DFT results

Crystal & Method & Remark & top of the proposed energy profile, referenced to the adsorbed reactant [eV] \\
\hline
MoO$_{2}$Br* → MoOBr* + O* on Mo(321) & rev-vdW-DF2 & this method missed its lab check; no saddle was found on the path & 0.56 \\
the reaction SiHF* → SiF* + H* on Si-terminated hexagonal MoSi2(10-11) & rev-vdW-DF2 & this method missed its lab check; an earlier saddle may be higher; no saddle was found on the path & 0.09 \\